Simulation summary

crystal	space group	system	method	remark	result
RuNi8(110) slab	No. 139	d_slab = 10.5 Å	GGA-PBEsol	-	electronic DOS in a window of about ±0.2 eV centered on the Fermi energy 1.657 states/eV per atom; spin polarization near EF -26.32 %; largest local magnetic moment (spin contribution) 0.693 μB
MoCS	Cmc21	-	GGA-PBEsol	-	unit cell dimension a 3.012 Å; b lattice parameter 10.09 Å; cell parameter along the c axis 4.537 Å; mass density 6.742 g/cm^3; mean distance to the closest neighbouring atom 1.880 Å; minimum atomic pair distance r_min 1.731 Å
VRu3(111) slab	No. 221	d_slab = 8.7 Å	rMS-RPBEl	-	electronic DOS in a window of about ±0.2 eV centered on the Fermi energy 0.975 states/eV per atom
Cs2Cd2SPo2(010) slab	No. 12	d_slab = 7.1 Å	HSE	-	mean distance to the closest neighbouring atom 2.855 Å; slab thickness d between the centres of the outermost atoms 5.240 Å; minimum atomic pair distance r_min 2.417 Å
Y5PtSe4	No. 69	-	r²SCAN	-	electronic DOS in a window of about ±0.4 eV centered on the Fermi energy 0.525 states/eV per atom
SrRhAs(001) slab	No. 198	d_slab = 13.0 Å	HISS	-	electronic DOS in a window of about ±0.2 eV centered on the Fermi energy 0.337 states/eV per atom
ZrVI6	No. 162	v_I^{0}, supercell size: 24 atoms, reference: pure elements	r²SCAN	not the ground state; doubtful: it includes the strain energy of another functional's geometry	formation enthalpy 2.38 eV
FrLuSe2(11-20) slab	No. 166	d_slab = 8.2 Å	HSE12s	-	theoretical smallest direct gap 2.721 eV
hexagonal perovskite Ba5Nb4O15	-	Na_Ba (site 3 of 3), 1 of 5 replaced	GGA-PBEsol	-	substitution energy E_sub 5.24 eV
Y4PdAg2Ga(10-10) slab	No. 166	d_slab = 5.8 Å	HISS	-	theoretical VBM–CBM gap 0.00 eV
Fe3Al4(100) slab	No. 139	d_slab = 5.9 Å	r²SCAN	-	net magnetization 0.99 Bohr magnetons per atom
Zr3Ir2NiZnAl2	No. 38	-	r²SCAN	-	average volume per atom 16.7 A^3/atom